Computed values

Task: estimate the r²SCAN with half a core hole result for an O atom (neighbours In at 2.16 Å (which has 6 O), In at 2.18 Å (6 O), In at 2.19 Å (6 O); 3.76 Å from the defect) at an O vacancy (charge 0; the missing O was bonded to 2 Ga and 1 Zn; nearest metals Zn at 1.4 Å, Ga at 1.6 Å, Ga at 2.6 Å, Ga at 3.2 Å and Zn at 3.5 Å) in a-InGaZnO$_4$ cooled at a rate of 3 × 10¹² K/s (smeared by 1 eV, energy axis anchored to the peak position measured for ZnO) (remark: such values missed their lab check; a learned potential made the glass).
Answer: oxygen K-edge photoabsorption onset (defined by σ reaching 0.25 Mb) 530.83 eV, centre of gravity of the oxygen K-edge X-ray absorption spectrum over 528–548 eV 537.94 eV, energy of the 1st of 3 peaks in the oxygen K-edge X-ray absorption spectrum 532.6 eV, E$_{peak}$ (O K-edge XAS, 2nd of 3 peaks) 537.2 eV and oxygen K-edge NEXAFS peak position (3rd peak out of 3) 539.1 eV